At the r2SCAN+rVV10 level, Rb1 S2 Se1 Ti1 in P$\bar{1}$ shows an effective mass of electrons of 1.80 mₑ.

According to r2SCAN meta-GGA, Ag2 Ca1 S4 Sn1 in I222 has an effective mass of electrons of 0.36 mₑ.

According to r2SCAN+rVV10, C24H22CoN8O4S2 in P-1 has an effective mass of electrons of 6.80 mₑ.

At the r2SCAN+rVV10 level, Br7 Pa3 Te1 in P3m1 shows an effective mass of electrons of 6.90 mₑ.

According to r2SCAN meta-GGA, Be1 Cs2 O2 in P2$_{1}$/c has an effective mass of electrons of 0.43 mₑ.

At the r2SCAN+rVV10 level, Au2 Ba1 S1 Se3 Sn1 in P1 shows an effective mass of electrons of 0.40 mₑ.

At the r2SCAN+rVV10 level, Br6 Ca1 Np1 in C2/m shows an effective mass of electrons of 9.10 mₑ.

At the r2SCAN+rVV10 level, ordered ZnSnSb$_{0.5}$P$_{1.5}$ in C2 shows an effective mass of electrons of 0.10 mₑ.

At the r2SCAN meta-GGA level, Hf2 O7 Sr3 in Ccce shows an effective mass of electrons of 0.79 mₑ.

At the r2SCAN meta-GGA level, O6 Rh1 Sr3 Y1 in R$\bar{3}$c shows an effective mass of electrons of 5.10 mₑ.

At the r2SCAN+rVV10 level, C$_{5}$H$_{5}$AgO$_{4}$ in P2$_{1}$ shows an effective mass of electrons of 8.20 mₑ.

According to r2SCAN+rVV10, Ac1 Pr2 S6 Tl3 in C2/m has an effective mass of electrons of 0.97 mₑ.

According to r2SCAN meta-GGA, Au1 Sc1 Se3 Sr1 in Cmcm has an effective mass of electrons of 1.10 mₑ.

At the r2SCAN+rVV10 level, ordered Cs$_{0.5}$Li$_{0.5}$ZnCl$_{3}$ in C2/c shows an effective mass of electrons of 0.53 mₑ.

According to r2SCAN+U, F6 In1 V1 in P$\bar{3}$1c has an effective mass of electrons of 31.00 mₑ.

At the r2SCAN meta-GGA level, Bi1 Mg2 O6 Sc1 in R3 shows an effective mass of electrons of 0.65 mₑ.

At the r2SCAN+rVV10 level, Au4 Fr1 P2 Rb1 in I$\bar{4}$m2 shows an effective mass of electrons of 0.23 mₑ.

According to r2SCAN+rVV10, C12H9Cl3INO in P-1 has an effective mass of electrons of 6.70 mₑ.

According to r2SCAN+rVV10, K3 La2 Se6 U1 in C2/m has an effective mass of electrons of 0.61 mₑ.

According to r2SCAN+rVV10, Ba1 Cs1 P1 Se4 in P2$_{1}$/m has an effective mass of electrons of 0.72 mₑ.

According to r2SCAN+rVV10, ordered SiTe$_{0.5}$Se$_{1.5}$ in Cm has an effective mass of electrons of 0.62 mₑ.

At the r2SCAN+U level, O6 Tl1 U1 W1 in Imma shows an effective mass of electrons of 1.00 mₑ.

At the r2SCAN+rVV10 level, C$_{11}$H$_{8}$Br$_{3}$O$_{7}$Re in P$\bar{1}$ shows an effective mass of electrons of 23.00 mₑ.

According to r2SCAN+rVV10, Rb2KBi2Cl9 in P321 has an effective mass of electrons of 0.92 mₑ.